crystal, symmetry, case, theory, remark, result
N vacancy with added F near the HfO2/GaN(0001) interface, -, "distance from interface 1 1.5 Å, within GaN, (0001) Ga-face in contact with HfO2", DFT-HSE06, one site in one model; a metastable level; includes a wider rearrangement of the stack; its depth differs with its charge; this method missed its lab check, (+1/0) charge transition level above the VBM of GaN 2.25 eV
"Mo5Si3 thermal ALD with alternating Mo(C6H6)2 and SiH2I2 pulses, Mo(C6H6)2 first, on Si-terminated Mo5Si3(110)", -, "doses: 10 Pa for 2 s then 100 Pa for 10 s, with 5 s purges", a mean-field microkinetic model on rev-vdW-DF2 (worse than guessing on published processes), "this model missed its lab check; the model has no sink for the precursor's carbon, so any that stays limits growth; some by-products' volatility is assumed; no growth of Mo5Si3; that may be false, as this functional puts deposition too far uphill; the lack of growth may be false, as a ligand can't leave in the model", net areal density of Mo atoms added per cycle at 100 °C 0.00 atoms/nm²; net areal density of Si atoms added per cycle at 100 °C 0.00 atoms/nm²
silicon vacancy (V_Si) near the interface of SiO2 with (110)-oriented Si0.75Ge0.25 coherently strained to silicon, -, "2.9 Å deep in Si0.75Ge0.25, measured from interface 1", TASK, one site in one model; includes a wider rearrangement of the stack; its rebonding leaves an atom further out short of a bond; the same calculation in HSE06 missed its lab check, (0/-2) charge transition level above the VBM of Si0.75Ge0.25 0.57 eV
Zr(NMe2)4 adsorbed on bare monoclinic HfO2(001), -, associative (non-dissociative) adsorption at 0.95 nm⁻², rev-vdW-DF2//r²SCAN+rVV10, "not checked against measurements; partly dissociated, with a bond stretched by over 18%; the clean slab may have lower forms", adsorbate binding energy E_b (more negative = stronger binding) -4.43 eV
alpha-alumina, -, "complex formed by a hydrogen interstitial defect and a hafnium-for-aluminum substitution, net spin moment: 1 μB for charge -1, 0 μB for charge -2, metastable defect configuration for charge -1", DFT-HSE06, such values missed their lab check, "PL FWHM (0 K, hole capture, initial charge -2) 0.63 eV"
the gas-phase ligand exchange GeCl4 + SiF4 → GeCl3F + SiClF3, -, -, r²SCAN-D4//ωB97X-D3(BJ), not checked against measurements, reaction enthalpy ΔH_r (298 K) 56.5 kJ mol⁻¹
ZnTe, F-43m, "interstitial H, charge -1, C2v symmetry", RPBE at r²SCAN's lattice, -, "average H–Zn bond length (2 bonds of the defect H, 64-site supercell, single k-point) 1.751 angstrom"
the gas-phase silylation YCl3 + SiHCl3 → Y(SiCl3)Cl2 + HCl, -, -, ωB97X-D3(BJ), a species has a lower isomer; an atom bridges the metal and another atom in the product, "ΔS_r(T = 298 K, P = 1 bar) -6.3 J/(mol K); zero-point vibrational energy contribution to the heat of reaction -7.4 kJ mol⁻¹"
SiGe (F-43m) with a substitutional cadmium concentration of 1.5×10²¹ cm⁻³ (6.25% of the silicon sublattice), -, "long-range-ordered alloy, regularly spaced neutral dopants, constrained to the pristine r2SCAN cell, no SO coupling", TASK on r²SCAN geometries, the same calculation in HSE06 missed its lab check, calculated change in E_g on adding as many holes to the undoped host in jellium 0.070 eV; optical effective mass of the undoped host with the same number of holes in a jellium background 0.367 m0; unscreened plasmon energy of the undoped host at matched hole density in a homogeneous neutralizing background 3.32 eV
amorphous GaZnO_x (Ga/Zn = 5/1), -, "O atom (bonded to 3 Ga; 2.61 Å from the defect) at an O vacancy holding one H (charge -1; as H on metal; the missing O was bonded to 3 Ga; nearest metals Ga at 1.9 Å, Ga at 2.0 Å, Ga at 2.5 Å, Ga at 2.9 Å and Zn at 3.0 Å)", HSE06 on r²SCAN geometries, "such values missed their lab check; a learned potential made the glass; metals trap two of the electrons; includes a lasting rearrangement of the glass; the sign means little, as η is near 1", ¹⁷O quadrupolar coupling constant C_Q 4.38 MHz
Cl loss from adsorbed AlCl3 to give AlCl2* and Cl* on Al/Sc-terminated Al3Sc(111) with 16.4 atoms/nm² of predeposited Al, -, in-plane cell area 1.16 nm², rev-vdW-DF2, the surface itself rearranges; further bonds break past the saddle, "transition-state Al–Cl bond length for the bond being broken 3.90 angstrom; ν‡ (magnitude of the imaginary frequency, fixed slab) 15 cm⁻¹; net QTAIM charge on the adsorbate in the transition state -1.44 e; ZPVE correction to the forward barrier height -0.01 eV"
"GaAs(110), with one OH on each top Ga and one H on each top As", -, "reaction O-H* + WF6 → O-WF5* + HF (first ligand exchange), 1.35 nm² cell", transition-state theory on r²SCAN+rVV10, this method missed its lab check on barriers, "log10 of the rate in s⁻¹ per unoccupied site for gas-phase reactant at 1 Torr crossing the barrier at 200 °C 2.1; log10 of the rate in s⁻¹ per unoccupied site for gas-phase reactant at 1 Torr crossing the barrier at 300 °C 1.8; log10 of the rate in s⁻¹ per unoccupied site for gas-phase reactant at 1 Torr crossing the barrier at 400 °C 1.5; log₁₀ of the first-order rate constant for reaction from the adsorbed state, in s⁻¹, at 100 °C 1.0; log₁₀ of the first-order rate constant for reaction from the adsorbed state, in s⁻¹, at 200 °C 3.6; log₁₀ of the first-order rate constant for reaction from the adsorbed state, in s⁻¹, at 300 °C 5.3"